Simulation summary

Pd6Ga6AlCd2 intermetallic (space group #148) by PBEsol -> E_mix (ref. Pd2Ga2Al and Pd2Ga2Cd, both P-3m1) -3.142 meV atom⁻¹